DFT results

Mg5Ta2Zr2 [Immm]; optB88-vdW (remark: doubtful: it includes the strain energy of another functional's geometry); energy of mixing from Mg5Zr4 and Mg5Ta4 in the I4/mmm structure 19.48 meV/atom
Mg5TaZr3 [Imm2]; r2SCAN+rVV10 (remark: doubtful: it includes the strain energy of another functional's geometry); energy of mixing from Mg5Zr4 and Mg5Ta4 in the I4/mmm structure 17.93 meV/atom
Mg5Ta3Zr [Imm2]; r2SCAN+rVV10 (remark: doubtful: it includes the strain energy of another functional's geometry); energy of mixing from Mg5Zr4 and Mg5Ta4 in the I4/mmm structure 5.838 meV/atom